DFT results

compound	space group	case	functional	remark	result
hexagonal lanthanum oxide	P-3m1	H–Sr defect pair (H<sub>i</sub>–Sr<sub>La</sub>), charge 0, C1 symmetry, local vibrational mode: the 2nd highest of 3, a bend or wag of H across its bond to O	PBEsol at r²SCAN's lattice	-	harmonic frequency ω 1150 cm⁻¹
reaction HfCp2Cl2(g) + SiH4(g) → HfSi(s) + 2 CpH(g) + 2 HCl(g)	-	-	optB88-vdW//rev-vdW-DF2	this method missed its lab check, putting depositions too far uphill	electronic contribution to the reaction energy 3.81 eV; reaction Gibbs energy at 200 °C with all gaseous species at partial pressures of 1 bar 2.41 eV; reaction Gibbs energy at 300 °C with all gaseous species at partial pressures of 1 bar 2.11 eV; reaction Gibbs energy at 400 °C with all gaseous species at partial pressures of 1 bar 1.83 eV
fluorinated monoclinic HfO2(-111), with 18.3 F per nm²	-	N atom (bonded to 3 C, and to Hf of the surface) of intact adsorbed NMe3, coverage 0.76 per nm²	HSE06 ΔSCF on r²SCAN+rVV10 geometries	its lab check passed, but had no case like this; the surface is metastable, as it has a lower form; a bond of the surface opens	N 1s binding energy (referenced to the vacuum level of the adsorbate-free surface, calibrated to one measured line) 406.80 eV
amorphous Ga-Zn oxide (Ga:Zn = 2:1)	-	O atom (bonded to 2 Ga and 1 Zn at 1.83 to 1.99 Å) (the lower in coupling of 2 such), defect-free, quenched sample 4	LAK on r²SCAN geometries	such values missed their lab check; a learned potential made the glass	oxygen-17 quadrupolar coupling C_Q 4.28 MHz